First-principles data

When the gas-phase ion-pair formation e⁻ + Ir(MeCp)(C2H4) → Ir(MeCp)⁻ + C2H4⁺ + e⁻ is calculated with PBE0-D3(BJ)//ωB97X-D3(BJ) (remark: not checked against measurements), the thermodynamic energy threshold E_thr at 0 K is 12.25 eV. When the reaction Ru(C6H6)(tmm)(g) + 2 N2H4(g) → Ru(s) + C6H6(g) + 4 HCN(g) + 5 H2(g) (tmm: trimethylenemethane) is calculated with ωB97M(2) with measured sublimation enthalpies (remark: the same calculation in ωB97M-V missed its lab check), the ΔH(298 K) of reaction is 1.92 eV. When the gas-phase dissociative ionization e⁻ + Ir(allyl)(CO)3 → Ir(allyl)(CO)2⁺ + CO + 2 e⁻ is calculated with B2GP-PLYP-D3(BJ)//ωB97X-D3(BJ) (remark: not checked against measurements), the thermodynamic energy threshold E_thr at 0 K is 9.17 eV. When tricarbonyl(2,3-dimethylbutadiene)ruthenium adsorbed on a full inhibitor layer of acetic acid (bound by AcOH → C2H3O2* + ½ H2; 5.6 per nm²), less one molecule per cell, on TiN(100) (clean surface) (1.78 nm² cell, gas at 10 Pa) is calculated with transition-state theory on r2SCAN+rVV10 (remark: not checked against measurements; with estimated vibrations), the log₁₀ of the equilibrium fractional surface coverage of the undissociated molecule at 250 °C, reactions excluded is -4.6. We ran r²SCAN on an O atom (bonded to 1 In, 2 Ga and 1 Zn; 3.91 Å from the defect) at interstitial H (charge -1; as H on metal; nearest metals Ga at 1.9 Å, In at 1.9 Å, Ga at 3.2 Å, Ga at 3.2 Å and Ga at 3.4 Å) in InGaZnO4 with an amorphous structure (remark: such values missed their lab check; a learned potential made the glass; usually not the lowest form at this charge; includes a lasting rearrangement of the glass) and found that its C_Q(¹⁷O) is -2.19 MHz and its electric-field-gradient (EFG) asymmetry η is 0.54. We ran PBEsol (partly with r2SCAN force constants) + T-matrix and Boltzmann transport on C_N in cubic BN (charge -1, no free-carrier scattering, 1e20 defects/cm³) (remark: the same calculation in r2SCAN missed its lab check on dopants that give free carriers) and found that its lattice thermal conductivity at 300 K with defect scattering from the mass difference only is 861 W m⁻¹ K⁻¹. We ran transition-state theory on rev-vdW-DF2//r2SCAN+rVV10 on the reaction NH2* + aniline → NHPh* + NH3 on amorphous Si3N4 with 4.3 NH2 and 4.3 NH per nm² (1.16 nm² cell, gas at 10 Pa) (remark: this method missed its lab check on sticking probabilities; its edge-sharing tetrahedra may be unusually reactive; one patch of a glass that a learned potential made; the adsorbed and transition states count from slightly different forms of the surface; the slab has a lower form; with estimated vibrations) and found that its log₁₀ of the net reaction rate per surface site (s⁻¹) at 150 °C, side reactions ignored is -12.6, its log₁₀ of the net reaction rate per surface site (s⁻¹) at 250 °C, side reactions ignored is -10.4, its log₁₀ of the net reaction rate per surface site (s⁻¹) at 350 °C, side reactions ignored is -9.0 and its log₁₀ of the net reaction rate per surface site (s⁻¹) at 450 °C, side reactions ignored is -7.9. We ran r²SCAN on the coherent twin boundary on (111) in InAs (F-43m) (a rotation twin, with 10×10²⁰ free electrons per cm³) and found that its excess volume per unit fault area, ΔV/A is 0.005 angstrom.